Calculated properties

MoC (P-6m2), Si impurity, rich limits from the elemental reference phases or the onset of spontaneous vacancy formation, neglecting secondary compound phases; RPBE on r2SCAN geometries (remark: the same calculation in r2SCAN missed its lab check); activation energy for Mo-vacancy-mediated diffusion at equilibrium under Mo-rich conditions, referenced to the most stable site 9.10 eV; activation energy for C-vacancy-mediated diffusion at equilibrium under Mo-rich conditions, referenced to the most stable site 3.61 eV; activation energy for Mo-vacancy-mediated diffusion at equilibrium under C-rich conditions, referenced to the most stable site 8.00 eV; activation energy for C-vacancy-mediated diffusion at equilibrium under C-rich conditions, referenced to the most stable site 3.97 eV